silicon, substitutional As atom neighboring interstitial N (As_{Si}–N_{i}), charge +1, spin 1/2, about C1 symmetry, nucleus: Si with 1 N at 1.74 Å and 3 Si at 2.29 to 2.63 Å, with the most spin by PBEsol on HSE06 geometries (remark: this charge is never the stable one) → spin density integrated over the atom's Voronoi cell 0.291 electrons